| Compound | Case | Method | Remark | Free energy rise between the two structures that determine the ωB97M-V barrier (25 °C) [kJ mol⁻¹] |
|---|---|---|---|---|
| aqueous cleavage of the Sn-O bond of Sn(CH3)(OH)2-OSn(OH)2CH3 (a cluster model of a tin-oxo resist) by F⁻ | 3 additional explicit water molecules, 1 M etchant, pathway in which the metal first binds the incoming group | B3LYP-D4/C-PCM | this method missed its lab check; the metal has fewer neighbors than in many solids, so may react far more easily than its film; the metal may hold too few waters; ωB97M-V's barriers on metals are below measured ones; forms with a further bridge, which can be much lower, were left out | 34.1 |
| aqueous oxidation of the Si-Si bond of SiF-Si across the dimer of a nine-atom cage cut from Si(100) and capped with H (a cluster model of silicon) by HO2⁻ | 3 additional explicit water molecules, 1 M etchant, stepwise oxidation | B3LYP-D4/C-PCM | this method missed its lab check | 42.8 |
| the aqueous cleavage of the Ga-O bond of Ga(OH)2(H2O)-OSn(OH)3 (a cluster model of an oxide of In, Ga, Zn or Sn, such as IGZO or ITO) by F⁻ | 3 further explicit waters, etchant at 1 mol/L, a path on which the metal first binds the new group | B3LYP-D4/C-PCM | this method missed its lab check; the metal has fewer neighbors than in many solids, so may react far more easily than its film; the metal may hold too few waters; ωB97M-V's barriers on metals are below measured ones; forms with a further bridge, which can be much lower, were left out | 18.0 |
| oxidation of the Si–Sn bond in the SiGeSn cluster model Si(OH)3-SnH3 by HO2⁻ in water | 3 additional explicit water molecules, 1 M etchant, stepwise oxidation | B3LYP-D4/C-PCM | this method missed its lab check | 52.4 |
| splitting in aqueous solution, by the F⁻ anion with the NH4⁺ cation, of the Si–N bond in the Si(NH2)3-N(SiH3)2 cluster used to model silicon nitride | with 3 extra water molecules treated explicitly, 1 mol L⁻¹ preassembled etchant, via an associative pathway | B3LYP-D4/C-PCM | this method missed its lab check; probably overstates the barrier, as another protonated group would leave first; ωB97M-V's Si-N barriers are far below those from measured etch rates | 63.8 |
| aqueous-phase attack of the HF2⁻ ion that cleaves the Si–N bond of Si(NHSiH3)F2-NHSiH3 (a cluster representing silicon nitride) | microsolvated by 3 extra waters, 1 mol/L etchant, associative route | B3LYP-D4/C-PCM | this method missed its lab check; ωB97M-V's Si-N barriers are far below those from measured etch rates | 34.8 |
| HF-induced splitting of Ti(OH)3-OTi(OH)3 (TiO2 model cluster) at its Ti–O bond with H3O⁺ as co-reactant under aqueous conditions | route starting with metal binding of the new group, in 1 M pre-associated etchant with 3 extra explicit solvent waters | B3LYP-D4/C-PCM | this method missed its lab check; the metal has fewer neighbors than in many solids, so may react far more easily than its film; the metal may hold too few waters; ωB97M-V's barriers on metals are below measured ones; forms with a further bridge, which can be much lower, were left out | 41.1 |
| the aqueous cleavage of the Si-O bond of Si(OSiH3)2(OH)-OSiH3 (a cluster model of SiO2) by NH3 | 3 further explicit waters, etchant at 1 mol/L, associative path | B3LYP-D4/C-PCM | this method missed its lab check | 126.7 |
| the aqueous cleavage of the Si-C bond of Si(OH)3-CH(SiH3)2 (a cluster model of SiC or SiCO) by HF | 3 further explicit waters, etchant at 1 mol/L, associative path | B3LYP-D4/C-PCM | this method missed its lab check | 149.7 |
| aqueous cleavage of the Si-O bond of SiH2(SiH3)-OH (a cluster model of silicon) by HF with H3O⁺ | with 3 extra water molecules treated explicitly, 1 mol L⁻¹ preassembled etchant, via an associative pathway | B3LYP-D4/C-PCM | this method missed its lab check | 50.5 |
| splitting of the Ge–H bond in GeH(GeH3)2–H (a cluster mimicking Ge) on reaction with HF under aqueous conditions | 3 extra explicit H2O, [etchant] = 1 M, direct route, no adduct | B3LYP-D4/C-PCM | this method missed its lab check; ωB97M-V's barriers for Ge and SiGe are far above those from measured etch rates | 144.4 |
| H3PO4-induced splitting of Si(OH)3-NHSi(CH3)3 (SiCN model cluster) at its Si–N bond under aqueous conditions | microsolvated by 3 extra waters, 1 mol/L etchant, associative route | B3LYP-D4/C-PCM | this method missed its lab check; ωB97M-V's Si-N barriers are far below those from measured etch rates | 16.6 |
| water attack in the aqueous phase that breaks the Si–Si bond of Si(OH)F-Si on a (100)-type edge of a ten-atom silicon cage passivated with hydrogen | 3 additional explicit water molecules, pure water, direct pathway without an adduct | B3LYP-D4/C-PCM | this method missed its lab check | 93.6 |
| aqueous cleavage of the Si-O bond of Si(CH3)3-OSiH3 (a cluster model of a low-k organosilicate) by water (helped by NH4⁺) | 3 extra explicit H2O, [etchant] = 1 M, direct route, no adduct | B3LYP-D4/C-PCM | this method missed its lab check | 129.4 |
| hydrolysis of the Si–Si bond in the SiGe cluster model SiH2(OH)-Si(GeH3)3 in aqueous solution | 3 additional explicit water molecules, pure water, direct pathway without an adduct | B3LYP-D4/C-PCM | this method missed its lab check | 103.9 |
| HBr-induced splitting of Hf(OH)3-OHf(OH)3 (HfO2 model cluster) at its Hf–O bond under aqueous conditions | route starting with metal binding of the new group, in 1 M pre-associated etchant with 3 extra explicit solvent waters | B3LYP-D4/C-PCM | this method missed its lab check; the metal has fewer neighbors than in many solids, so may react far more easily than its film; the metal may hold too few waters; ωB97M-V's barriers on metals are below measured ones; forms with a further bridge, which can be much lower, were left out | 45.7 |
| the aqueous cleavage of the Nb-O bond of NbO(OH)2-ONbO(OH)2 (a cluster model of Nb2O5) by HCl | 3 further explicit waters, etchant at 1 mol/L, its parts already together, a path on which the metal first binds the new group | B3LYP-D4/C-PCM | this method missed its lab check; the metal has fewer neighbors than in many solids, so may react far more easily than its film; the metal may hold too few waters; ωB97M-V's barriers on metals are below measured ones; forms with a further bridge, which can be much lower, were left out | 39.5 |
| the aqueous cleavage of the Si-Si bond of SiH3-SiH3 (a cluster model of silicon) by HCl | 3 further explicit waters, etchant at 1 mol/L, its parts already together, direct path with no adduct | B3LYP-D4/C-PCM | this method missed its lab check | 146.5 |
| HCl-induced splitting of Si(OH)F2-OSiH3 (SiO2 model cluster) at its Si–O bond under aqueous conditions | with 3 extra water molecules treated explicitly, 1 mol L⁻¹ preassembled etchant, via an associative pathway | B3LYP-D4/C-PCM | this method missed its lab check | 92.5 |
| H2F3⁻-mediated Si–O bond scission in the SiO2 model cluster Si(OSiH3)F2-OSiH3 in water | microsolvated by 3 extra waters, 1 mol/L etchant, associative route | B3LYP-D4/C-PCM | this method missed its lab check | 44.4 |
| aqueous-phase reaction of HF2⁻ with SiH(SiH3)(OH)-SiH3 (Si cluster model) that breaks the Si-Si bond | microsolvated by 3 extra waters, 1 mol/L etchant, associative route | B3LYP-D4/C-PCM | this method missed its lab check | 86.8 |
| aqueous oxidation of the Ge-Ge bond of Ge(SiH3)2(OH)-GeH3 (a cluster model of SiGe) by HO2⁻ | extra explicit H2O: 3, etchant: 1 mol/L, mechanism: one-step oxidation | B3LYP-D4/C-PCM | this method missed its lab check; ωB97M-V's barriers for Ge and SiGe are far above those from measured etch rates | 70.7 |
| OH⁻ pathway for Si–O cleavage of the SiO_xN_y model cluster Si(NHSiH3)(OSiH3)(OH)-OSiH3 in water | microsolvated by 3 extra waters, 1 mol/L etchant, associative route | B3LYP-D4/C-PCM | this method missed its lab check | 63.7 |
| OH⁻-mediated Ga–O bond scission in the Ga2O3 model cluster GaF2(H2O)-OGa(OH)2(H2O) in water | 3 additional explicit water molecules, 1 M etchant, hydrolysis | B3LYP-D4/C-PCM | this method missed its lab check; the metal has fewer neighbors than in many solids, so may react far more easily than its film; the metal may hold too few waters; ωB97M-V's barriers on metals are below measured ones; forms with a further bridge, which can be much lower, were left out | 24.6 |
| Ti-O hydrolysis step in acidic wet etching of TiO2 (modeled by the Ti(OH)2F-OTi(OH)3 cluster) with aqueous H3O⁺ | 3 additional explicit water molecules, 1 M etchant, hydrolysis | B3LYP-D4/C-PCM | this method missed its lab check; the metal has fewer neighbors than in many solids, so may react far more easily than its film; the metal may hold too few waters; ωB97M-V's barriers on metals are below measured ones; forms with a further bridge, which can be much lower, were left out | 30.9 |
| wet-chemical oxidation of the silicon–germanium bond in Si(GeH3)2(OH)–GeH3 (SiGe cluster model) by aqueous peracetic acid | 3 additional explicit water molecules, 1 M etchant, stepwise oxidation | B3LYP-D4/C-PCM | this method missed its lab check; ωB97M-V's barriers for Ge and SiGe are far above those from measured etch rates | 78.3 |
| aqueous Si(OH)F2-OSiH3 + H2O2 reaction (Si–O cleaved, etchant O–O bond preserved, SiO2 cluster model) | microsolvated by 3 extra waters, 1 mol/L etchant, associative route | B3LYP-D4/C-PCM | this method missed its lab check | 68.4 |
| the aqueous oxidation of the Si-Ge bond of SiHF2-GeH3 (a cluster model of SiGe) by peracetic acid | 3 further explicit waters, etchant at 1 mol/L, multistep oxidation | B3LYP-D4/C-PCM | this method missed its lab check; ωB97M-V's barriers for Ge and SiGe are far above those from measured etch rates | 38.3 |
| Hf–O bond-breaking reaction with two HF in aqueous etching of HfO2, modeled by the Hf(OH)3-OHf(OH)3 cluster | route starting with metal binding of the new group, in 1 M pre-associated etchant with 3 extra explicit solvent waters | B3LYP-D4/C-PCM | this method missed its lab check; the metal has fewer neighbors than in many solids, so may react far more easily than its film; the metal may hold too few waters; ωB97M-V's barriers on metals are below measured ones; forms with a further bridge, which can be much lower, were left out | 54.1 |
| H3PO4-assisted hydrolysis of the Si–N bond of Si(NH2)2-NH in the Si(NH2)2NH(SiH2NH) ring (a silicon nitride cluster model) in aqueous solution | microsolvated by 3 extra waters, 1 mol/L etchant, associative route | B3LYP-D4/C-PCM | this method missed its lab check; probably overstates the barrier, as another protonated group would leave first; another path, with a much lower barrier, may be taken instead; ωB97M-V's Si-N barriers are far below those from measured etch rates | 83.5 |
| aqueous cleavage of the Si-O bond of Si(OH)2-O in the ring Si(OH)2O(SiH2O)4 (a cluster model of SiO2) by OH⁻ | microsolvated by 3 extra waters, 1 mol/L etchant, associative route | B3LYP-D4/C-PCM | this method missed its lab check | 80.0 |
| the aqueous cleavage of the Si-Si bond of SiH(SiH3)(OH)-SiH3 (a cluster model of silicon) by F⁻ | 3 further explicit waters, etchant at 1 mol/L, associative path | B3LYP-D4/C-PCM | this method missed its lab check; rough, as its top isn't a saddle | 79.6 |